Formula & Space group & System & Method & Surface energy per unit area [J/m^2] \\
\hline
Zn₃Cd₃S₄Se₂ & C2 & (1 0 0) surface plane, 12.1 Å thin film & DFT (r2SCAN) & 0.41 \\
In2SnS & I-42d & (110) surface, 8.8 Å film & PET-OMat-S (machine-learned potential) & 0.28 \\